Computed values

HSE06 hybrid DFT run on Al7N2P5 (space group I-4m2) (remark: doubtful) finished: extinction coefficient κ (λ = 589 nm) = 0.050
HSEsol run on ordered Hf0.5Ti0.5As0.5Sb0.5 (space group P6_3mc, hexagonal) finished: near-Fermi-level density of states (DOS, window half-width ≈ 0.2 eV) = 0.373 states/eV per atom
r2SCAN meta-GGA run on MnCdTe2 (space group Cm, monoclinic) finished: volume per atom = 33.4 Å³/atom
PBEsol+DMFT run on TiNi3Ge2 (space group P63/mmc) finished: computed band gap = 0.00 eV
r2SCAN meta-GGA run on Co3Sn4 (space group R-3m) finished: C13 = 96.23 GPa, C33 = 164.4 GPa, C44 = 43.68 GPa, maximum local spin moment = 1.318 μB, νH = 0.365, longitudinal wave velocity of the polycrystalline aggregate = 4.231 km/s
GGA-PBEsol run on ordered Li3As0.5P0.5 (space group P-6m2, hexagonal) finished: Voigt–Reuss–Hill shear modulus = 32.78 GPa, Hill-averaged Young's modulus = 76.50 GPa, C11 = 95.65 GPa, C12 = 20.67 GPa, C13 = 2.99 GPa
rev-vdW-DF2 run on FeTe3 (space group P2_1/m, monoclinic) finished: unit-cell parameter a = 6.255 angstrom, lattice parameter b = 3.519 angstrom, unit-cell parameter c = 9.385 angstrom, ρ = 7.381 g/cc, mean nearest-neighbour distance = 2.630 angstrom, conventional unit-cell parameter β = 107.2 deg
SevenNet-0 (machine-learned potential) run on RhOsLa2Si4 (space group Amm2, orthorhombic) finished: formation energy = -0.85 eV/atom
HSE06 hybrid DFT run on MgHg2Be2S5 (space group I-4m2) finished: volume per atom = 20.1 Å³/atom
HSE06 hybrid DFT run on Sn4Ag3Ni5Zr4 (space group P-43m, cubic) finished: computed band gap = 0.00 eV
r2SCAN meta-GGA run on Cd3Sn2S2Se3 (space group R3m, rhombohedral), on the lattice of Sn2Ge3S2Se3 finished: mean nearest-neighbour distance = 2.799 angstrom, Cd-site bond length averaged over the 6 nearest neighbours = 2.852 angstrom
r2SCAN+rVV10 run on YSiTe3 (space group P-31m, trigonal) (remark: doubtful: it includes the strain energy of another functional's geometry) finished: formation energy = -0.91 eV/atom